Simulation summary

We ran r2SCAN meta-GGA on Sr2BN2Br in R-3m, no. 166 (T/K = 300) and found that its intragranular κ_lat along the a axis (grain size 100 nm) is 6.0 W/m·K, its phonon thermal conductivity in the b direction inside one 100 nm grain is 6.0 W/m·K and its phonon thermal conductivity in the c direction inside one 100 nm grain is 2.5 W/m·K.